Relaxed structures from a DFT study of H2 adsorbed on Al/Sc-terminated Al3Sc(111) precovered with 6.0 I per nm²

They can include metastable forms and reference structures, such as a clean host or a free molecule. Learned potentials proposed many of the starting structures, and made any amorphous part.

A slab (Al48H2I7Sc16), relaxed in rev-vdW-DF2 with the first 32 atoms held:
73
Lattice="11.5808 0 0 -5.7904 10.0292 0 0 0 25" pbc="T T F"
Sc 0 0 6
Al 2.895 0 6
Sc 5.79 0 6
Al 8.686 0 6
Al -1.448 2.507 6
Al 1.448 2.507 6
Al 4.343 2.507 6
Al 7.238 2.507 6
Sc -2.895 5.015 6
Al 0 5.015 6
Sc 2.895 5.015 6
Al 5.79 5.015 6
Al -4.343 7.522 6
Al -1.448 7.522 6
Al 1.448 7.522 6
Al 4.343 7.522 6
Al 1.448 0.836 8.364
Al 4.343 0.836 8.364
Al 7.238 0.836 8.364
Al 10.133 0.836 8.364
Sc 0 3.343 8.364
Al 2.895 3.343 8.364
Sc 5.79 3.343 8.364
Al 8.686 3.343 8.364
Al -1.448 5.85 8.364
Al 1.448 5.85 8.364
Al 4.343 5.85 8.364
Al 7.238 5.85 8.364
Sc -2.895 8.358 8.364
Al 0 8.358 8.364
Sc 2.895 8.358 8.364
Al 5.79 8.358 8.364
Sc 8.675 1.647 10.748
Al -0.013 1.675 10.708
Al 5.789 1.663 10.716
Al 1.458 4.17 10.717
Al 4.326 4.177 10.721
Al -2.907 6.666 10.722
Al -4.355 9.193 10.693
Al 1.418 9.195 10.712
Al 4.346 9.189 10.675
Sc 2.889 1.674 10.805
Al -1.453 4.164 10.792
Al 7.246 4.185 10.751
Sc -0.008 6.672 10.794
Al 2.887 6.703 10.803
Sc 5.785 6.681 10.796
Al -1.474 9.184 10.808
Al -1.432 2.494 13.08
Al 1.345 2.502 13.141
Al 4.433 2.549 13.093
Al 7.221 2.56 13.104
Al 0.021 4.907 13.11
Al 5.763 4.941 13.113
Al -4.292 7.593 13.096
Al -1.524 7.557 13.098
Al 1.446 7.588 13.105
Al 4.324 7.583 13.126
Al 2.915 9.949 13.079
Al -2.971 10.017 13.148
Sc 5.769 10.025 13.092
Sc 5.797 0.025 13.167
Sc -2.892 5.029 13.248
Sc 2.889 5.001 13.159
I 7.489 1.071 15.501
I 2.918 3.065 15.502
I 2.748 6.863 15.516
I -1.631 9.219 15.527
I -1.026 5.072 15.616
I 6.826 5.735 15.552
I 5.758 9.956 15.849
H 0.247 7.38 18.188
H 0.49 7.86 18.712

A slab (Al48H2I7Sc16), relaxed in rev-vdW-DF2 with the first 32 atoms held:
73
Lattice="11.5808 0 0 -5.7904 10.0292 0 0 0 25" pbc="T T F"
Sc 0 0 6
Al 2.895 0 6
Sc 5.79 0 6
Al 8.686 0 6
Al -1.448 2.507 6
Al 1.448 2.507 6
Al 4.343 2.507 6
Al 7.238 2.507 6
Sc -2.895 5.015 6
Al 0 5.015 6
Sc 2.895 5.015 6
Al 5.79 5.015 6
Al -4.343 7.522 6
Al -1.448 7.522 6
Al 1.448 7.522 6
Al 4.343 7.522 6
Al 1.448 0.836 8.364
Al 4.343 0.836 8.364
Al 7.238 0.836 8.364
Al 10.133 0.836 8.364
Sc 0 3.343 8.364
Al 2.895 3.343 8.364
Sc 5.79 3.343 8.364
Al 8.686 3.343 8.364
Al -1.448 5.85 8.364
Al 1.448 5.85 8.364
Al 4.343 5.85 8.364
Al 7.238 5.85 8.364
Sc -2.895 8.358 8.364
Al 0 8.358 8.364
Sc 2.895 8.358 8.364
Al 5.79 8.358 8.364
Al -0.001 1.662 10.75
Sc 2.911 1.693 10.748
Al 5.797 1.672 10.677
Al -1.456 4.195 10.722
Al 1.454 4.185 10.715
Al 4.327 4.202 10.711
Al -2.883 6.682 10.718
Al -1.457 9.203 10.708
Al 1.442 9.203 10.693
Al 4.354 9.214 10.721
Sc 8.688 1.678 10.793
Al 7.221 4.178 10.803
Sc -0.006 6.691 10.803
Al 2.89 6.714 10.808
Sc 5.798 6.7 10.798
Al -4.333 9.205 10.793
Sc 5.785 0.02 13.094
Al 1.393 2.498 13.1
Al 4.422 2.529 13.08
Al 7.176 2.494 13.124
Al -1.399 2.569 13.112
Al 0.009 4.918 13.092
Al 5.734 4.978 13.105
Al -4.239 7.559 13.113
Al -1.494 7.614 13.141
Al 1.421 7.592 13.145
Al 4.275 7.573 13.099
Al 2.86 9.949 13.093
Al -2.873 10.023 13.08
Sc -2.887 5.027 13.165
Sc 2.877 4.995 13.165
Sc 5.78 10.022 13.248
I 2.811 3.004 15.5
I 6.995 4.25 15.524
I -1.185 5.965 15.503
I 2.815 6.827 15.526
I 10.035 1.268 15.55
I 6.688 8.401 15.615
I 5.851 0.067 15.853
H 2.63 9.288 18.308
H 3.15 9.099 18.817

A slab (Al48H2I7Sc16), relaxed in rev-vdW-DF2 with the first 32 atoms held:
73
Lattice="11.5808 0 0 -5.7904 10.0292 0 0 0 25" pbc="T T F"
Sc 0 0 6
Al 2.895 0 6
Sc 5.79 0 6
Al 8.686 0 6
Al -1.448 2.507 6
Al 1.448 2.507 6
Al 4.343 2.507 6
Al 7.238 2.507 6
Sc -2.895 5.015 6
Al 0 5.015 6
Sc 2.895 5.015 6
Al 5.79 5.015 6
Al -4.343 7.522 6
Al -1.448 7.522 6
Al 1.448 7.522 6
Al 4.343 7.522 6
Al 1.448 0.836 8.364
Al 4.343 0.836 8.364
Al 7.238 0.836 8.364
Al 10.133 0.836 8.364
Sc 0 3.343 8.364
Al 2.895 3.343 8.364
Sc 5.79 3.343 8.364
Al 8.686 3.343 8.364
Al -1.448 5.85 8.364
Al 1.448 5.85 8.364
Al 4.343 5.85 8.364
Al 7.238 5.85 8.364
Sc -2.895 8.358 8.364
Al 0 8.358 8.364
Sc 2.895 8.358 8.364
Al 5.79 8.358 8.364
Al 0.019 1.667 10.723
Al 1.428 4.178 10.704
Al 4.331 4.194 10.69
Al 2.892 6.675 10.665
Al -4.338 9.195 10.732
Al -1.454 9.203 10.714
Al 1.423 9.222 10.726
Sc 2.899 1.681 10.812
Al 5.792 1.698 10.806
Sc 8.704 1.688 10.759
Al -1.453 4.2 10.779
Al 7.259 4.2 10.767
Al -2.905 6.673 10.763
Sc 0.007 6.707 10.751
Sc 5.787 6.691 10.8
Al 4.322 9.189 10.804
Al 0.027 4.967 13.027
Al -1.332 2.539 13.09
Al 7.208 2.522 13.114
Al 5.745 4.941 13.134
Sc 2.874 5.027 13.073
Al 1.512 7.544 13.083
Al 4.266 7.493 13.116
Al -4.297 7.575 13.124
Al -1.523 7.569 13.055
Al -2.907 9.941 13.104
Al 2.819 10.028 13.096
Sc 5.763 0.012 13.182
Al 1.415 2.572 13.151
Al 4.33 2.599 13.168
Sc 5.788 10.023 13.156
Sc -2.862 5.014 13.404
H -1.568 5.843 14.899
H -2.113 5.508 15.363
I 1.568 0.981 15.518
I 0.097 8.118 15.49
I 4.153 9.023 15.483
I 5.346 1.804 15.58
I 9.148 2.847 15.592
I 6.793 6.008 15.579
I 2.668 5.01 15.83

A slab (Al48H2I7Sc16), relaxed in rev-vdW-DF2 with the first 32 atoms held:
73
Lattice="11.5808 0 0 -5.7904 10.0292 0 0 0 25" pbc="T T F"
Sc 0 0 6
Al 2.895 0 6
Sc 5.79 0 6
Al 8.686 0 6
Al -1.448 2.507 6
Al 1.448 2.507 6
Al 4.343 2.507 6
Al 7.238 2.507 6
Sc -2.895 5.015 6
Al 0 5.015 6
Sc 2.895 5.015 6
Al 5.79 5.015 6
Al -4.343 7.522 6
Al -1.448 7.522 6
Al 1.448 7.522 6
Al 4.343 7.522 6
Al 1.448 0.836 8.364
Al 4.343 0.836 8.364
Al 7.238 0.836 8.364
Al 10.133 0.836 8.364
Sc 0 3.343 8.364
Al 2.895 3.343 8.364
Sc 5.79 3.343 8.364
Al 8.686 3.343 8.364
Al -1.448 5.85 8.364
Al 1.448 5.85 8.364
Al 4.343 5.85 8.364
Al 7.238 5.85 8.364
Sc -2.895 8.358 8.364
Al 0 8.358 8.364
Sc 2.895 8.358 8.364
Al 5.79 8.358 8.364
Al 5.779 1.651 10.722
Al -1.476 4.181 10.712
Al 1.451 4.173 10.676
Al 4.331 4.179 10.693
Al -2.898 6.678 10.716
Sc -0.011 6.662 10.748
Al 2.882 6.69 10.708
Al -4.36 9.193 10.722
Al -1.44 9.2 10.75
Al 4.353 9.185 10.718
Al -0.008 1.687 10.803
Sc 2.89 1.667 10.794
Sc 8.677 1.658 10.796
Al 7.211 4.17 10.808
Sc 5.783 6.689 10.803
Al 1.442 9.179 10.793
Al 7.16 2.542 13.098
Al -1.446 2.574 13.104
Al 1.427 2.567 13.124
Al 4.394 2.578 13.094
Al 0.02 4.935 13.08
Sc 2.875 5.009 13.093
Al 5.716 5.003 13.146
Al 1.464 7.506 13.08
Al 4.239 7.516 13.142
Al -4.255 7.563 13.093
Al -1.468 7.575 13.101
Al 2.915 9.921 13.109
Al -2.925 9.957 13.114
Sc 5.791 0.013 13.248
Sc -2.889 5.04 13.167
Sc 5.783 10.016 13.164
I -0.181 1.848 15.523
I 7.067 4.187 15.53
I -1.199 6.09 15.498
I 5.815 8.076 15.504
I 7.654 0.051 15.608
I 3.924 0.709 15.554
I 2.868 4.921 15.851
H 1.28 7.221 18.104
H 0.901 7.603 18.629

A slab (Al48H2I7Sc16), relaxed in rev-vdW-DF2 with the first 32 atoms held:
73
Lattice="11.5808 0 0 -5.7904 10.0292 0 0 0 25" pbc="T T F"
Sc 0 0 6
Al 2.895 0 6
Sc 5.79 0 6
Al 8.686 0 6
Al -1.448 2.507 6
Al 1.448 2.507 6
Al 4.343 2.507 6
Al 7.238 2.507 6
Sc -2.895 5.015 6
Al 0 5.015 6
Sc 2.895 5.015 6
Al 5.79 5.015 6
Al -4.343 7.522 6
Al -1.448 7.522 6
Al 1.448 7.522 6
Al 4.343 7.522 6
Al 1.448 0.836 8.364
Al 4.343 0.836 8.364
Al 7.238 0.836 8.364
Al 10.133 0.836 8.364
Sc 0 3.343 8.364
Al 2.895 3.343 8.364
Sc 5.79 3.343 8.364
Al 8.686 3.343 8.364
Al -1.448 5.85 8.364
Al 1.448 5.85 8.364
Al 4.343 5.85 8.364
Al 7.238 5.85 8.364
Sc -2.895 8.358 8.364
Al 0 8.358 8.364
Sc 2.895 8.358 8.364
Al 5.79 8.358 8.364
Al 5.795 1.664 10.69
Al -1.46 4.187 10.719
Al 1.465 4.179 10.717
Al 4.329 4.212 10.726
Al -2.883 6.665 10.696
Al 1.416 9.204 10.7
Al 4.353 9.199 10.701
Al 0.005 1.659 10.752
Sc 2.916 1.691 10.773
Sc 8.692 1.678 10.77
Al 7.208 4.175 10.795
Sc 0 6.671 10.784
Al 2.891 6.715 10.8
Sc 5.811 6.71 10.778
Al -4.357 9.218 10.751
Al -1.459 9.194 10.781
Al 2.882 9.909 12.986
Al 2.835 0.03 13.135
Al 1.378 2.496 13.125
Al 7.178 2.517 13.095
Al -1.426 2.557 13.098
Al 4.447 2.577 13.068
Al -0.007 4.901 13.067
Al 5.703 5.041 13.131
Al 4.294 7.538 13.136
Al -4.213 7.574 13.067
Al -1.474 7.558 13.124
Sc 5.804 0.048 13.18
Sc 2.858 5.043 13.171
Sc 8.669 5.025 13.152
Al 1.383 7.603 13.159
Sc 5.744 10.016 13.211
H 7.095 0.529 14.9
H 6.569 0.077 15.272
I 2.753 3.192 15.498
I 6.965 4.201 15.536
I -1.186 5.716 15.498
I 6.201 8.131 15.508
I 10.142 1.37 15.57
I 2.462 6.929 15.585
I -1.784 9.662 15.61

A slab (Al48H2I7Sc16), relaxed in rev-vdW-DF2 with the first 32 atoms held:
73
Lattice="11.5808 0 0 -5.7904 10.0292 0 0 0 22.5" pbc="T T F"
Sc 0 0 6
Al 2.895 0 6
Sc 5.79 0 6
Al 8.686 0 6
Al -1.448 2.507 6
Al 1.448 2.507 6
Al 4.343 2.507 6
Al 7.238 2.507 6
Sc -2.895 5.015 6
Al 0 5.015 6
Sc 2.895 5.015 6
Al 5.79 5.015 6
Al -4.343 7.522 6
Al -1.448 7.522 6
Al 1.448 7.522 6
Al 4.343 7.522 6
Al 1.448 0.836 8.364
Al 4.343 0.836 8.364
Al 7.238 0.836 8.364
Al 10.133 0.836 8.364
Sc 0 3.343 8.364
Al 2.895 3.343 8.364
Sc 5.79 3.343 8.364
Al 8.686 3.343 8.364
Al -1.448 5.85 8.364
Al 1.448 5.85 8.364
Al 4.343 5.85 8.364
Al 7.238 5.85 8.364
Sc -2.895 8.358 8.364
Al 0 8.358 8.364
Sc 2.895 8.358 8.364
Al 5.79 8.358 8.364
Al -0.011 1.647 10.688
Al 1.462 4.205 10.749
Al 4.337 4.187 10.711
Al 7.251 4.19 10.693
Al -2.905 6.677 10.673
Al -1.44 9.227 10.722
Al 1.421 9.197 10.713
Al 4.35 9.205 10.721
Sc 2.873 1.698 10.78
Al 5.791 1.703 10.795
Sc 8.681 1.665 10.798
Al -1.428 4.179 10.766
Sc -0.029 6.708 10.766
Al 2.887 6.674 10.756
Sc 5.781 6.693 10.769
Al -4.319 9.19 10.793
Al 5.824 4.907 13.008
Sc 0.007 0.006 13.145
Al 2.957 0.017 13.117
Al -1.408 2.536 13.117
Al 4.378 2.535 13.129
Al 1.313 2.557 13.067
Sc -2.895 5.046 13.097
Al 0.06 5.047 13.11
Al -4.287 7.516 13.109
Al 1.495 7.522 13.106
Al -1.564 7.585 13.057
Al 4.309 7.571 13.089
Al 2.883 9.92 13.074
Sc 5.809 0.03 13.168
Al 7.275 2.592 13.16
Sc 2.931 5.01 13.222
H 7.035 5.555 15.318
I 9.837 0.647 15.505
I 2.438 3.125 15.518
I -1.259 4.591 15.544
I 0.025 8.167 15.471
I -4.09 9.206 15.533
I 6.188 1.877 15.58
I 4.133 6.492 15.584
H 7.631 5.431 15.775
